formula & space group & system & theory & remark & result \\
\hline
Y$_{3}$PdAg$_{2}$ & P4/mmm & at the lattice parameters of Y$_{3}$PdZn$_{2}$ & DFT-r2SCAN & - & density of states within about 0.2 eV of the Fermi level 0.668 states/eV per atom \\
LaFe2C2 & I4/mmm & - & DFT-r2SCAN & - & density of states within about 0.2 eV of the Fermi level 0.648 states/eV per atom; shear modulus (Hill average) 84.00 GPa; Young's modulus (Hill average) 215.2 GPa; elastic constant C11 299.6 GPa; elastic constant C12 88.37 GPa; elastic constant C13 116.4 GPa \\
Ba$_{2}$RhPdSn$_{4}$ & Amm2 & +3% equibiaxial strain in (100) & AM05 & doubtful: the k-mesh, or the interpolation on it, may be too coarse & density of states within about 0.2 eV of the Fermi level 0.483 states/eV per atom \\
Ge3SSe2Te3 & P3m1 & - & LAK & - & density of states within about 0.2 eV of the Fermi level 0.528 states/eV per atom \\
TlInSe & C2/m & - & DFT-PBEsol & - & density of states within about 0.2 eV of the Fermi level 0.250 states/eV per atom \\
TaTiMoPd & P4mm & - & DFT-PBEsol & - & density of states within about 0.2 eV of the Fermi level 0.778 states/eV per atom; mean Fermi velocity 3.504 10⁵ m/s \\
TiIn2AlO6 & R3 & - & r2SCAN-L & - & density of states within about 0.2 eV of the Fermi level 0.449 states/eV per atom; spin polarisation near the Fermi level 93.89 %; largest spin moment on one atom 0.765 μB \\
Nb$_{4}$AlGeC$_{2}$ & P$\bar{6}$m2 & - & DFT (LDA) & - & density of states within about 0.2 eV of the Fermi level 0.390 states/eV per atom \\
SrAgAl$_{3}$Ga$_{3}$ & P4mm & -0.5% equibiaxial strain in (100) & DFT-HSE06 & doubtful & density of states within about 0.2 eV of the Fermi level 0.235 states/eV per atom \\
MgIn$_{2}$N & P6$_{3}$/mmc & - & DFT-r2SCAN & doubtful & density of states within about 0.2 eV of the Fermi level 0.211 states/eV per atom \\
Mo$_{3}$NbCN$_{3}$ & Amm2 & at the lattice parameters of Zr$_{3}$NbCN$_{3}$ & DFT-PBEsol & - & density of states within about 0.2 eV of the Fermi level 0.683 states/eV per atom \\
Mg$_{4}$Pt$_{2}$GaGe & P$\bar{6}$m2 & - & DFT-r2SCAN & - & density of states within about 0.2 eV of the Fermi level 0.148 states/eV per atom \\